Calculated properties

| Crystal | System | Theory | Remark | Result |
|---|---|---|---|---|
| OsB₂/GaAs(110) | - | r²SCAN | - | interface energy per unit area 1.51 J m⁻² |
| Pnma YScO₃(001) covered by Cmcm NbB(010) | - | r2SCAN+rVV10 | this method failed a lab check: work of separation | separation work 2.64 J m⁻² |
| interfacial gallium impurity on germanium lattice sites, NiGe(212) on Ge(001) | 1.55×10¹⁴ per cm² | r²SCAN | the Fermi level reaches a band edge; an idealized interface; this method failed its lab check | dopant-induced shift of the electron Schottky barrier 0.01 eV |
| film of F4̄3m AlSb(110) on F4̄3m CdSe(110) | - | HSE | this method missed its lab check | conduction band discontinuity ΔE_c (positive if higher in AlSb) 1.45 eV |